DFT results

Compound, Space group, Case, Method, Remark, Energy relative to the P4/mmm phase [meV atom⁻¹]
MnPt, "R-3m, No. 166", -, SevenNet-l3i5 (machine-learned potential), not the ground state; doubtful: it relaxed to a cell whose proportions differ from the given one's by over 8%, 396.0
Pb2ZrSnO6, P4mm, -, SevenNet-l3i5 (machine-learned potential), -, -27.64
ordered BaZr0.5Ti0.5O3, "Fm-3m, No. 225", -, PBE, -, -9.67
TiSnSr2O6, "P4/mmm, No. 123", starting from the P4mm structure, LDA, doubtful: it includes the strain energy of another functional's geometry, -0.03